Simulation summary

TiFe3Al2 (P4/mmm) was studied in DFT-PBEsol, where its B0 equals 193 GPa.
Within DFT-PBEsol, L12 TiPd3 is found to have a B0 of 208 GPa.
Within MACE-MPA-0 (machine-learned potential), Mn2Co3Ni5 (P4/mmm) is found to have a B0 of 157 GPa.
Within vdW-DF-cx, C5H3I2N (Fmm2) (under uniaxial strain of +1.5% in the [100] direction) is found to have a calculated VBM–CBM gap of 3.2 eV.
Within DFT-PBEsol, PdRuF6 (P3) is found to have a volumetric mass density of 5.136 g cm⁻³, an average nearest-neighbour interatomic distance of 1.957 Å, a length of lattice vector a of 5.059 Å and a length of lattice vector c of 14.07 Å.
Within DFT-PBEsol, Pd8Sn3 (C2/m) (+3% uniaxial strain along [100]) is found to have an average volume per atom of 16 Å³ per atom.
Hf2Mo2C3 (R-3m) was studied in MVS, where its density of states N(E) averaged over approximately EF ± 0.2 eV equals 0.528 states/eV per atom.
Within HSE06+D3, Si2H4O2SSe (Pc) (at 2 GPa) is found to have a calculated VBM–CBM gap of 4.4 eV.